Computed values

When Ni5Ir in C2/m is calculated with DFT (r2SCAN), the density is 11.90 g/cm³, the energy above competing phases is 15 meV/atom, the cohesive energy is 5.06 eV/atom and the states at Fermi level is 1.11 per eV per atom. We ran DFT (r2SCAN) on monoclinic ZrTe4 in P21/m, No. 11 and found that its density is 5.58 g/cm³, its energy above competing phases is 13 meV/atom and its cohesive energy is 3.62 eV/atom. We ran DFT (r2SCAN) on orthorhombic ZrNbB3 in Cmcm, No. 63 and found that its density is 6.70 g/cm³, its energy above competing phases is 25 meV/atom, its cohesive energy is 7.09 eV/atom and its states at Fermi level is 0.15 per eV per atom. We ran DFT (r2SCAN) on tetragonal Sm5Ir2Tl in I4/mcm, No. 140 (spin polarisation off) and found that its density is 10.29 g/cm³ and its states at Fermi level is 1.053 per eV per atom.